Calculated properties

vdW-DF2 predicts that OH adsorbed on bare NiAl(110) (coverage 1.08 per nm², intact) has a shortest bond length between an O atom of the adsorbate and an Al atom of the surface of 1.95 angstrom.